BaCd2BeO4 in I-42m, (103) surface by r2SCAN -> surface energy 0.81 J/m2
TlV4Se6S2(001) surface in Cm by r2SCAN -> surface energy 0.09 J/m2
CoNb2O3(110) surface in P4/mmm by PBEsol -> surface energy 1.30 J/m2
Ti3Ta5Ir8Cu3Si8(011) surface in Amm2 by r2SCAN (remark: may be polar) -> surface energy 2.17 J/m2
Co3NiSi4(01-12) surface in R3, treated as non-magnetic by r2SCAN -> surface energy 1.73 J/m2
NaDyTi2O6(110) surface in Pmn21 by r2SCAN -> surface energy 1.30 J/m2
ScCuSb(110) surface in F-43m by r2SCAN -> surface energy 0.82 J/m2
ZrGaAl2(213) surface in I4/mmm by r2SCAN -> surface energy 1.65 J/m2
MgNb2O6 (magnesium metaniobate) in P-3, (10-12)-oriented surface by r2SCAN (remark: perhaps lowered by a distortion) -> surface energy 0.71 J/m2
Sr2ScInO4F2(11-2) surface in P21/c by r2SCAN -> surface energy 1.03 J/m2
MgNbAl2(101) surface in P4/mmm by PBEsol -> surface energy 1.50 J/m2
SrCaAgIO6(010) surface in Pc by r2SCAN -> surface energy 0.83 J/m2
RbHf4Ta2N9(001) surface in Cmcm by r2SCAN -> surface energy 0.29 J/m2
FeNi15Ga2Sb2(10-14) surface in R-3m by r2SCAN -> surface energy 1.79 J/m2
Zn(OH)F (zinc hydroxide fluoride) in Pnma, (001)-oriented surface by r2SCAN -> surface energy 0.53 J/m2
Sc8In23MoS48(0001) surface in R3 by r2SCAN -> surface energy 0.28 J/m2
Mg4Zn7O11 in Cc, (312) surface by r2SCAN -> surface energy 1.25 J/m2
Cu3Si2AsSe4(100) surface in Cm by r2SCAN -> surface energy 0.38 J/m2
BeSiP2 in I-42d, (101) surface by r2SCAN -> surface energy 1.29 J/m2
YAl3C3(100) surface in Pnma by r2SCAN+rVV10 (remark: may be polar) -> surface energy 2.17 J/m2
HfTi4N(111) surface in C2/c by r2SCAN -> surface energy 2.24 J/m2
Sc2O3 (scandium sesquioxide) in Pna21, (011)-oriented surface by r2SCAN -> surface energy 1.45 J/m2
Nb5WOs2 in P3121, (02-21) surface by r2SCAN -> surface energy 3.07 J/m2
YInP2(01-11) surface in P3m1 by r2SCAN+rVV10 -> surface energy 0.83 J/m2
Cu9O8(O2) in P21/c, (100)-oriented surface by r2SCAN+U+rVV10 -> surface energy 1.31 J/m2
Sr6Ru5O18 in R-3, (0001) surface by r2SCAN -> surface energy 0.62 J/m2
Ac3GeS2 in C2/c, (110) surface by r2SCAN -> surface energy 0.87 J/m2
La4Si4O13 in Pc, (100) surface by r2SCAN (remark: may be polar) -> surface energy 1.73 J/m2
LiCuGa2S4(105) surface in I-42m by r2SCAN -> surface energy 0.63 J/m2
Co2SiP(201) surface in C2/m, treated as non-magnetic by r2SCAN -> surface energy 1.73 J/m2
Na2LiSb(111) surface in F-43m by r2SCAN+rVV10 -> surface energy 0.45 J/m2
NiIrAs2Se2(001) surface in P21, treated as non-magnetic by r2SCAN -> surface energy 0.74 J/m2